Simulation summary

We ran a collision-limit estimate on PBE0-D3(BJ) on the gas-phase reaction AlCl3(SMe2) → AlCl3 + Me2S (remark: not checked against measurements) and found that its common logarithm of an upper bound on the high-pressure-limit rate constant in s⁻¹ at 200 °C is 3.7, its common logarithm of an upper bound on the high-pressure-limit rate constant in s⁻¹ at 300 °C is 6.2 and its common logarithm of an upper bound on the high-pressure-limit rate constant in s⁻¹ at 400 °C is 8.0.